| Compound | Symmetry | Theory | Result |
|---|---|---|---|
| ZrTiTa₄O₈N₄ | P1̄ | r²SCANh | static dielectric constant 25 |
| Re₃C | R3̄c | r2SCAN | calculated band gap 0.0 eV |